Computed values

compound	system	method	remark	result
amorphous InGaZnO4 with a low mass density of 4.75 g cm⁻³	O atom (bonded to 1 In, 1 Ga and 1 Zn; to 2 In, 1 Ga and 1 Zn without the defect; 2.78 Å from the defect) at interstitial H (charge -1; as a hydroxyl; nearest metals Zn at 2.4 Å, In at 2.5 Å, Zn at 2.5 Å, Zn at 2.9 Å and Ga at 3.1 Å)	HSE06 on r²SCAN geometries	such values missed their lab check; a learned potential made the glass; metals trap two of the electrons, and in HSE06 such forms are almost never as stable as charge +1	nuclear quadrupole coupling constant C_Q of ¹⁷O -5.49 MHz
a-In–Ga–Zn–O with cation ratio In:Ga:Zn = 1:2:1	O atom (bonded to 3 In and 1 Ga; 3.81 Å from the defect) at interstitial H (charge +1; as a hydroxyl; nearest metals Zn at 2.5 Å, Zn at 2.5 Å, Zn at 2.5 Å, Ga at 3.2 Å and Ga at 3.2 Å)	r2SCAN meta-GGA	such values missed their lab check; a learned potential made the glass	nuclear quadrupole coupling constant C_Q of ¹⁷O -2.98 MHz; electric-field-gradient (EFG) asymmetry η 0.81